First-principles data

Calculations on gaseous AlCl(NEt2) (name: chloro(diethylamido)aluminium) with binary-encounter-Bethe (BEB) theory on G0W0 levels//ωB97X-D3(BJ) (remark: not checked against measurements) yield an E(σ_max) for electron-impact ionization of 68 eV.
With r2SCAN+rVV10, we obtain for the 4-cation-layer unsupported (101) slab of anatase TiO₂ (space group I41/amd) (2×1 cell, 1 × (O → 2 Cl) on each face, 39 Å² cell) (remark: not checked against measurements) a mean cation q_Bader (cation layer 1 from the surface, two-face average) of 2.29 e and a mean cation q_Bader (cation layer 2 from the surface, two-face average) of 2.35 e.
With harmonic transition-state theory on r2SCAN+rVV10//rev-vdW-DF2, we obtain for the elementary step hfac* + CH₃OH* → H(hfac)* + CH₃O* over Rh(100) (Hhfac: hexafluoroacetylacetone (enol), hfac: hexafluoroacetylacetonate) (remark: the same calculation in rev-vdW-DF2 missed its lab check on barriers) a log10(k_rev/s⁻¹) at 300 °C, per site at unit coverages of 10.6.
With harmonic transition-state theory on rev-vdW-DF2, we obtain for Si(CH₃)₂(CHCH₂)* → Si(CH₃)(CHCH₂)* + CH₃* on the Al/Cu-terminated θ-CuAl₂(101) surface (remark: this method missed its lab check on barriers; the surface itself rearranges) a log10(k_rev/s⁻¹) at 300 °C, per site at unit coverages of 7.6.